First-principles data

* second intermediate of Ge-O bond breaking in the aqueous etching of GeO2 by H3PO4 (modeled with the GeF3-OGe(OH)3 cluster), 3 further explicit waters, etchant at 1 mol/L, associative path; at this point: adduct: ωB97M-V/SMD//B3LYP-D4 Ge–O(leaving group) Wiberg bond index 0.64, partial charge on the central Ge from IAO population analysis 1.82 e, IAO partial charge of the leaving oxygen atom -0.94 e
* first transition state in the aqueous cleavage of the Ge-O bond of Ge(OH)3-OSiH3 (a cluster model of SiGe's oxide) by NH3, 3 further explicit waters, etchant at 1 mol/L, associative path; at this point: Ge-N forms: ωB97M-V/SMD//B3LYP-D4 Ge–O(leaving group) Wiberg bond index 0.65, partial charge on the central Ge from IAO population analysis 1.75 e, IAO partial charge of the leaving oxygen atom -0.97 e, Wiberg bond index (WBI) for the incipient Ge–N bond 0.11
* third intermediate in the aqueous cleavage of the Ge-O bond of Ge(OH)F2-OGe(OH)3 (a cluster model of GeO2) by water, 3 further explicit waters, in pure water, associative path; at this point: adduct: ωB97M-V/SMD//B3LYP-D4 Ge–O(leaving group) Wiberg bond index 0.58, partial charge on the central Ge from IAO population analysis 1.77 e, IAO partial charge of the leaving oxygen atom -0.96 e
* first intermediate in the aqueous cleavage of the Ge-O bond of Ge(OH)3-OSiH3 (a cluster model of SiGe's oxide) by H2SO4, 3 further explicit waters, etchant at 1 mol/L, its parts already together, associative path; at this point: adduct: ωB97M-V/SMD//B3LYP-D4 Ge–O(leaving group) Wiberg bond index 0.74, partial charge on the central Ge from IAO population analysis 1.74 e, IAO partial charge of the leaving oxygen atom -0.97 e
* water-solvated Ge(OH)3-OSiH3, before any attack on the bond shown by the dash: ωB97M-V/SMD//B3LYP-D4 Ge–O(leaving group) Wiberg bond index 0.74, partial charge on the central Ge from IAO population analysis 1.80 e, IAO partial charge of the leaving oxygen atom -0.98 e, highest occupied orbital eigenvalue εH -11.138 eV, E(LUMO) (may correspond to a diffuse state) 0.470 eV
* second transition state in the aqueous cleavage of the Ge-O bond of Ge(OH)F2-OGe(OH)3 (a cluster model of GeO2) by H2O2 (keeping its O-O bond), 3 further explicit waters, etchant at 1 mol/L, associative path; at this point: Ge-O forms: ωB97M-V/SMD//B3LYP-D4 Ge–O(leaving group) Wiberg bond index 0.70, partial charge on the central Ge from IAO population analysis 1.81 e, IAO partial charge of the leaving oxygen atom -0.93 e, Wiberg bond index (WBI) for the incipient Ge–O bond 0.11
* the first transition state in the aqueous cleavage of the Ge-O bond of GeCl(OH)2-OGeH3 (a cluster model of GeO2) by F⁻, 3 further explicit waters, etchant at 1 mol/L, associative path; at this point: Ge-F forms: ωB97M-V/SMD//B3LYP-D4 Ge–O(leaving group) Wiberg bond index 0.77, partial charge on the central Ge from IAO population analysis 1.59 e, IAO partial charge of the leaving oxygen atom -0.92 e, Wiberg bond index (WBI) for the incipient Ge–F bond 0.12
* TS2 (Ge(OH)F2-OGe(OH)3 + HCl, Ge–O cleavage, GeO2 cluster model, aq.), 3 further explicit waters, etchant at 1 mol/L, its parts already together, associative path; at this point: Ge-O forms and H transfer: ωB97M-V/SMD//B3LYP-D4 Ge–O(leaving group) Wiberg bond index 0.69, partial charge on the central Ge from IAO population analysis 1.65 e, IAO partial charge of the leaving oxygen atom -0.93 e, Wiberg bond index (WBI) for the incipient Ge–O bond 0.08
* second intermediate in the aqueous cleavage of the Ge-O bond of GeF3-OGe(OH)3 (a cluster model of GeO2) by F⁻, 3 further explicit waters, etchant at 1 mol/L, associative path; at this point: adduct: ωB97M-V/SMD//B3LYP-D4 Ge–O(leaving group) Wiberg bond index 0.63, partial charge on the central Ge from IAO population analysis 1.84 e, IAO partial charge of the leaving oxygen atom -0.96 e
* first transition state for cleavage of the Ge–O bond in the GeO2 cluster model Ge(OH)F2-OGe(OH)3 by OH⁻ in aqueous solution, 3 further explicit waters, etchant at 1 mol/L, associative path; at this point: Ge-O forms: ωB97M-V/SMD//B3LYP-D4 Ge–O(leaving group) Wiberg bond index 0.72, partial charge on the central Ge from IAO population analysis 1.77 e, IAO partial charge of the leaving oxygen atom -0.94 e, Wiberg bond index (WBI) for the incipient Ge–O bond 0.23
* second intermediate in the aqueous cleavage of the Ge-O bond of GeCl2(OH)-OGeH3 (a cluster model of GeO2) by HF with H3O⁺, 3 further explicit waters, etchant at 1 mol/L, its parts already together, associative path; at this point: adduct: ωB97M-V/SMD//B3LYP-D4 Ge–O(leaving group) Wiberg bond index 0.46, partial charge on the central Ge from IAO population analysis 1.46 e, IAO partial charge of the leaving oxygen atom -0.79 e, Ge-F Wiberg bond order (new bond) 0.49
* third transition state in the aqueous cleavage of the Ge-O bond of Ge(OH)3-OGeH3 (a cluster model of GeO2) by water, 3 further explicit waters, in pure water, associative path; at this point: H transfer: ωB97M-V/SMD//B3LYP-D4 Ge–O(leaving group) Wiberg bond index 0.55, partial charge on the central Ge from IAO population analysis 1.72 e, IAO partial charge of the leaving oxygen atom -0.83 e
* the second transition state in the aqueous cleavage of the Ge-O bond of Ge(OH)3-OH by HF2⁻, 3 further explicit waters, etchant at 1 mol/L, associative path; at this point: 2 H transfers: ωB97M-V/SMD//B3LYP-D4 Ge–O(leaving group) Wiberg bond index 0.53, partial charge on the central Ge from IAO population analysis 1.76 e, IAO partial charge of the leaving oxygen atom -0.80 e
* fourth transition state in the aqueous cleavage of the Ge-O bond of Ge(OH)3-OGeH3 (a cluster model of GeO2) by water, 3 further explicit waters, in pure water, associative path; at this point: Ge-O breaks: ωB97M-V/SMD//B3LYP-D4 Ge–O(leaving group) Wiberg bond index 0.21, partial charge on the central Ge from IAO population analysis 1.74 e, IAO partial charge of the leaving oxygen atom -0.83 e
* third intermediate in the aqueous cleavage of the Ge-O bond of GeF3-OSiH3 (a cluster model of SiGe's oxide) by H3PO4, 3 further explicit waters, etchant at 1 mol/L, associative path; at this point: adduct: ωB97M-V/SMD//B3LYP-D4 Ge–O(leaving group) Wiberg bond index 0.44, partial charge on the central Ge from IAO population analysis 1.84 e, IAO partial charge of the leaving oxygen atom -0.84 e
* first intermediate in the aqueous cleavage of the Ge-O bond of Ge(OH)3-OH by H3PO4, 3 further explicit waters, etchant at 1 mol/L, associative path; at this point: adduct: ωB97M-V/SMD//B3LYP-D4 Ge–O(leaving group) Wiberg bond index 0.66, partial charge on the central Ge from IAO population analysis 1.76 e, IAO partial charge of the leaving oxygen atom -0.85 e